RPBE gives an Au-on-Ni substitution in MnP-type nickel monosilicide [Pnma] (remark: not checked against measurements) a relaxation volume of 10.0 Å³, a strain derivative of the formation energy under tensile biaxial strain in the (001) plane of -131 meV/% and a ∂E_form/∂ε for [100] uniaxial loading with free lateral relaxation, tensile strain positive of -27 meV/%.

r2SCAN on r2SCAN+rVV10 geometries gives a C atom (in C6H12; bonded to 3 H and C; one of 2 alike) of reacted 3-hexyne (turned into C6H11 (with H from the slab, on H and Ru)) on H-covered Ru(0001) (θ = 1 ML, fcc sites) (adsorbate coverage of 0.99 per nm²) (remark: other products may be lower) a ground-state partial charge on C from Bader analysis of -0.01 e, a final-state Bader charge of C, including the core-hole charge of -1.10 e and an increase in the adsorbate's Bader electron population with the core hole (an overestimate of the charge transfer) of 0.46.

r2SCAN gives the Σ3 (110)/(114) asymmetric tilt boundary with a [11̄0] tilt axis in diamond-structured C (remark: not checked against measurements; may depend on the cell's size) a work of separation relative to the crystal's relaxed free surfaces of 9.40 J m-2.

PBE0-D3(BJ) predicts that the gas-phase reaction GeCl4 + HF → GeFCl3 + HCl has a size of the imaginary frequency along the reaction coordinate at the transition state of 383 cm⁻¹, a RTS(F-H) for bond breaking of 1.100 angstrom, a RTS(Ge-Cl) for bond breaking of 2.502 angstrom, a r‡(Cl···H), forming of 1.589 angstrom and a r‡(Ge···F), forming of 1.963 angstrom.

r2SCAN-D4/SMD//B3LYP-D4 with no outer waters predicts that the aqueous conversion of [W(OH)3(H2O)3]⁺ (distorted octahedral, triplet) to [W(OH)3(H2O)2]⁺ (trigonal bipyramidal, triplet) (reaction balanced with liquid water) (remark: not checked against measurements) has a standard-state Gibbs free energy change (25 °C) of 6.6 kJ/mol.

ωB97X-D3(BJ) gives gaseous InEt2Cl (name: chlorodiethylindium) a net Hirshfeld charge on the In atom of 0.60 e, a Hirshfeld charge q(Et) of each ethyl ligand of -0.13 e and a net Hirshfeld charge on the Cl atom of -0.33 e.

RPBE//r2SCAN+rVV10 predicts that the etch step F2(g) → F (on a further Si) + F (on its neighbour Ge and a further Si), with the surface's Ge-Si parted (the first reaction of F2 near the Si-Ge dimer bond of (*Ge)2(*GeF)SiF; Ge in place of three of the site's Si neighbours) on mono-F-terminated Si(100)-(2×1) (one F bonded to each dimer atom) (1.18 nm² slab cell) (remark: r2SCAN+rVV10 missed its lab check on barriers; another bond may react more easily) has a ΔE‡ relative to the adsorbed state of 0.09 eV, a relative energy of the transition state, with the separated reactants as zero of 0.35 eV, a backward reaction barrier of 5.27 eV and an overall activation energy, taken as the largest climb from any state to a later one of 0.35 eV.

ωB97M-V//ωB97X-D3(BJ) predicts that dissociative electron capture by gaseous ScHCl₂ to give ScHCl⁻ and atomic chlorine (remark: not checked against measurements; spin-contaminated) has a thermodynamic threshold (T = 0 K) of 4.16 eV.

binary-encounter-Bethe (BEB) theory on Hartree-Fock orbitals with an ωB97M-V threshold predicts that gaseous BF2(OH) (name: difluoro(hydroxy)borane) (remark: not checked against measurements) has a ⟨σ_ion v⟩ for Maxwellian electrons at kT_e = 2 eV of 9.7e-18 m³/s, a ⟨σ_ion v⟩ for Maxwellian electrons at kT_e = 3 eV of 1.7e-16 m³/s, a ⟨σ_ion v⟩ for Maxwellian electrons at kT_e = 5 eV of 2.1e-15 m³/s and a ⟨σ_ion v⟩ for Maxwellian electrons at kT_e = 10 eV of 1.8e-14 m³/s.

transition-state theory on r2SCAN-D4//PBE0-D3(BJ) gives the gas-phase reaction Ti(OiPr)4 + HF → TiF(OiPr)3 + iPrOH (remark: not checked against measurements; the reactants first form a complex; the barrier from the reactants' complex may be much higher) a log10 of the reaction frequency per molecule (s⁻¹) in 100 Pa of co-reactant at 200 °C of 6.0, a log10 of the reaction frequency per molecule (s⁻¹) in 100 Pa of co-reactant at 300 °C of 5.3 and a log10 of the reaction frequency per molecule (s⁻¹) in 100 Pa of co-reactant at 400 °C of 4.9.

r2SCAN gives a Ga atom (neighbours O at 1.87, 1.93, 1.97 and 2.01 Å; nearest metal Ga at 2.96 Å; 1.94 Å from the defect) with the most spin in its sphere at an O vacancy (charge +1; the missing O was bonded to 3 Ga; nearest metals Ga at 1.9 Å, Ga at 2.1 Å, Ga at 2.2 Å, Zn at 2.9 Å and Ga at 3.0 Å) in amorphous Ga-Zn oxide (Ga:Zn = 5:1) (remark: not checked against measurements; a learned potential made the glass; it may ionize in a larger cell; this method's Ga and In couplings were 30 to 70% too small in two measured radicals; the isotropic part lacks core polarization; this form is never the stable one in HSE06) an a_iso for ⁶⁹Ga of 1841 MHz, a gallium-69 principal hyperfine value of least magnitude of 1804 MHz, an intermediate-magnitude principal component of the gallium-69 hyperfine interaction of 1805 MHz and a principal ⁶⁹Ga hyperfine coupling constant of largest magnitude of 1912 MHz.

detailed balance with unit sticking on r2SCAN+rVV10//rev-vdW-DF2 predicts that NH₃* on the Mo/N-terminated β-Mo₂N(001) surface (remark: the same calculation in rev-vdW-DF2 missed its lab check on binding energies; the program warned about an electronic state) has a lg(k_des/s⁻¹) at T = 200 °C of 1.9, a lg(k_des/s⁻¹) at T = 300 °C of 4.2 and a lg(k_des/s⁻¹) at T = 400 °C of 5.7.